DFT results

| crystal | space group | case | theory | remark | result |
|---|---|---|---|---|---|
| isolated neutral He–Ba diatomic system | - | spin treatment: unrestricted, state: lowest found | scalar-relativistic r2SCAN | - | ⟨S^2⟩ at 1.4 Å separation 0.00; ⟨S^2⟩ at 1.5 Å separation 0.00; ⟨S^2⟩ at 1.6 Å separation 0.00; ⟨S^2⟩ at 1.8 Å separation 0.00; ⟨S^2⟩ at 2 Å separation 0.00; ⟨S^2⟩ at 2.2 Å separation 0.00 |
| P21/c monoclinic phase of HfO₂ with Ti dopants occupying 37.5% of cation sites | - | fully relaxed, single Hf₂₀Ti₁₂O₆₄ SQS | r2SCAN+rVV10 | - | mean net Bader charge of Ti 2.35 e; mean net Bader charge of Hf 2.72 e; mean net Bader charge of O -1.29 e |
| gaseous InI3 | - | name: indium triiodide | ωB97X-D3(BJ) | - | ZPE correction 0.052 eV |
| reaction Ti(CH3CH(CH2)CH3)(N(CH3)2)2Cl* + H* → Ti(N(CH3)2)2Cl* + CH3CH(CH3)CH3* on Al-terminated γ-TiAl(110) | - | - | rev-vdW-DF2 | this method missed its lab check | ΔE‡ from the separately adsorbed reactants 0.93 eV |
| single Rh atom on freestanding pristine monolayer 1H-WS₂ | - | - | RPBE on r2SCAN+rVV10 geometries | not checked against measurements | barrier to cross the sheet from its landing position 5.12 eV |
| monoclinic HfO₂ | P2₁/c | chromium incorporated on the hafnium sublattice (Cr_Hf), charge 0, spin 1, about C1 symmetry, nucleus: O with 1 Cr at 1.81 Å and 2 Hf at 2.21 to 2.23 Å, 1.81 Å from the atom with the most spin | PBEsol on HSE06 geometries | - | ¹⁷O A_iso 4.14 MHz; ¹⁷O axial hyperfine parameter b with A∥ = a + 2b -5.78 MHz; Voronoi spin population of the atom -0.024 electrons |
| α-quartz SiO2 | P3221 | B on Si's site next to Ge on Si's site, charge 0, spin 1/2, about C1 symmetry, nucleus: Si with 4 O at 1.61 to 1.62 Å, 3.65 Å from the atom with the most spin | hybrid DFT (HSE06) | - | Voronoi spin population of the atom 0.000 electrons |
| gaseous Si(OH)(OMe)3 | - | name: hydroxytrimethoxysilane | ωB97M-V//ωB97X-D3(BJ) | - | O 2p weight in the hole orbital created by vertical ionization 77 %; H 1s weight in the hole orbital created by vertical ionization 14 %; C 2p weight in the hole orbital created by vertical ionization 7 %; RMS radius of the orbital vacated by vertical ionization 2.0 Å |
| LaRh | Cmcm | r2SCAN cell and atomic positions, with b > c > a | DFT (r2SCAN) | - | product of bulk resistivity and electron mean free path for current along a, with constant mean free path 28.6 ×10⁻¹⁶ Ω m²; b-axis ρ₀λ figure of merit in the constant-mean-free-path approximation 40.3 ×10⁻¹⁶ Ω m²; resistivity–mean free path product for transport along c, constant-λ approximation 22.0 ×10⁻¹⁶ Ω m²; ρ_0λ from the directionally averaged conductivity in the constant-mean-free-path approximation 28.5 ×10⁻¹⁶ Ω m² |
| wurtzite ZnO | - | nitrogen incorporated on the oxygen sublattice (N_O), charge +1, spin 1, about C1 symmetry, nucleus: Zn with 3 O at 1.93 to 1.96 Å and 1 N at 2.01 Å, 2.01 Å from the atom with the most spin, mean of 2 alike | r2SCAN on HSE06 geometries | this charge is never the stable one | Voronoi spin population of the atom 0.039 electrons |
| amorphous gallium zinc oxide with an atomic Ga:Zn ratio of 1:5 | - | Zn atom (bonded to 4 O at 1.94 to 2.08 Å), defect-free quenched configuration #1 | LAK on r2SCAN geometries | such values missed their lab check; a learned potential made the glass | zinc-67 quadrupolar coupling C_Q 13.0 MHz |
| Cu | Fm-3m | W-O pair (W on Cu's site and interstitial O), 108-site supercell, 1.89 Å apart, sharing 3 host neighbours, O beside 3 Cu | PBEsol on rescaled r2SCAN geometries | not checked against measurements | binding energy E_b (positive values indicate an attractive interaction) 0.481 eV |
| hydroxylated m-ZrO₂(1̄11) at a bridging OH coverage of 4.5 nm⁻² | - | O atom (bonded to H and C; donating an H bond to O) of intact adsorbed acetic acid, surface concentration Γ = 0.75 nm⁻² | PBEsol ΔSCF on r2SCAN+rVV10 geometries | its lab check passed, but had no case like this; at best metastable, as a reacted form is lower; a bond of the surface opens | O 1s binding energy (referenced to the vacuum level of the adsorbate-free surface, calibrated to one measured line) 537.61 eV; O 1s core-level shift with respect to the substrate line 2.78 eV |
| a-Al₂O₃ (7.2 OH/nm²) | - | reaction O-H* + Mo(MeCp)(CO)2(NO) → O-Mo(CO)2(NO)* + MeCpH (Mo(MeCp)(CO)2(NO) = dicarbonyl(methylcyclopentadienyl)(nitrosyl)molybdenum) at a full inhibitor layer of (dimethylamino)trimethylsilane (bound by SiMe3(NMe2) + H* → SiC3H9* + C2H7N; 2.7 per nm²), lateral cell area 1.11 nm², under 10 Pa of gas | transition-state theory on optB88-vdW//r2SCAN+rVV10 | not checked against measurements; from a constrained structure, not a true saddle; one patch of a glass that a learned potential made; the slab has a lower form; with estimated vibrations | log10 of the site-normalized net reaction rate in s⁻¹ at 150 °C, with competing channels neglected -19.9; log10 of the site-normalized net reaction rate in s⁻¹ at 250 °C, with competing channels neglected -16.6; log10 of the site-normalized net reaction rate in s⁻¹ at 350 °C, with competing channels neglected -14.2 |
| wurtzite AlN | P63mc | interstitial P, charge -1 | DFT-PBEsol | - | on-site spring constant k_min of phosphorus in the most compliant direction 4.9 eV/Å²; on-site force constant of P along the intermediate principal axis 27.4 eV/Å²; on-site force constant of P along the stiffest direction 35.1 eV/Å² |
| initially bare diamond(100), with symmetric dimers (2×1), after adsorbing 15.8 F per nm² | - | reaction HF(g) → F(surface) + 1/2 H2(g), 1.01 nm² cell | rev-vdW-DF2//r2SCAN+rVV10 | r2SCAN+rVV10 missed its lab check on metals; r2SCAN+rVV10's magnetism here may be an artefact | cumulative average reaction energy up to this coverage, starting from zero -0.87 eV |